First-principles data

Q: What does DFT (LDA) give for a sheet of Sb6STe8 (space group C2/m) (1 layer)?
A: The conduction band minimum below the vacuum level is 4.33 eV.

Task: estimate the DFT (LDA) result for a sheet of Pt3SSe5 (space group R3) (2 layers).
Answer: computed band-gap energy 0.23 eV

Task: estimate the DFT (PBEsol) result for a neutral Sb vacancy (next to 4 Ga) in InGa2Sb3 (space group I-4m2) (30-atom cell).
Answer: mean radial displacement of the defect's first coordination shell (positive outward) -0.540 Å and maximum host-atom displacement Δr_max 0.649 Å

Q: What does rev-vdW-DF2 give for the (100) surface of orthorhombic Ti2SeS (space group Imm2) (d_slab = 8.2 Å)?
A: The DOS within ~0.2 eV of E_F is 0.794 states/eV per atom.

Q: What does PBEsol+D3(BJ) give for GaAl4P5 (space group I-4)?
A: The computed band-gap energy is 1.50 eV.

Task: estimate the DFT (PBEsol) result for substitutional F on the O site (FO) in monoclinic SiGeN2O (space group P21) (doped with 25% fluorine).
Answer: total spin moment per cell 1 μ_B

Q: What does optB88-vdW give for a nanosheet of monoclinic WMoTe4 (space group C2/m) (2L)?
A: The IP is 4.84 eV.

Task: estimate the SevenNet-l3i5 (machine-learned potential) result for the neutral Li interstitial (Li(i)) in trigonal YScInN3 (space group P3m1) (pure-element reservoirs, 24-atom supercell).
Answer: formation energy E_f 2.08 eV

Task: estimate the GFN1-xTB (tight binding) result for orthorhombic Si3Ge2C3 (space group Cmm2).
Answer: computed maximum bandgap in the neighbourhood of the Fermi energy 0.360 eV and computed HOMO-LUMO gap 0.360 eV

Task: estimate the DFT (LDA) result for the (010) surface of orthorhombic Nb3CN2 (space group Immm) (d_slab = 8.8 Å).
Answer: DOS within ~0.2 eV of E_F 0.476 states/eV per atom

Task: estimate the WC result for the (111) surface of vacancy-ordered double perovskite Rb2SnBr6 (space group Fm-3m) (d_slab = 6.1 Å).
Answer: conduction band minimum below the vacuum level 4.58 eV

Task: estimate the MEAM (force field) result for the (001) surface of rock-salt TiN (space group Fm-3m) (d_slab = 14.7 Å).
Answer: surface energy σ 1.30 J/m^2